First-principles data

crystal	symmetry	case	method	result
germanium	-	Al_Ge-V_Ge complex, at the measured lattice, charge -3, atom: Ge with 3 Ge at 2.46 to 2.53 Å and 1 Al at 2.72 Å, 2.2 Å from the defect	r²SCAN	net Bader charge on Ge in the ground state -0.24 e; change in Ge Bader charge relative to the perfect crystal -0.24 e
rutile germanium dioxide	-	Si_Ge, charge 0, atom: Ge with 6 O at 1.89 to 1.90 Å, 2.8 Å from the defect	r²SCAN	net Bader charge on Ge in the ground state 2.58 e; change in Ge Bader charge relative to the perfect crystal 0.00 e
zinc-blende SiGe	F-43m	vacancy of Ge next to interstitial O, an ordered alloy, charge 0, atom: Ge with 4 Si at 2.42 to 2.53 Å, 3.6 Å from the defect	r²SCAN	net Bader charge on Ge in the ground state -0.24 e; change in Ge Bader charge relative to the perfect crystal 0.11 e
α-quartz silica	P3221	Al_Si-Ge_Si complex, charge -1, atom: Ge with 4 O at 1.70 to 1.76 Å, part of the defect	r²SCAN	net Bader charge on Ge in the ground state 2.55 e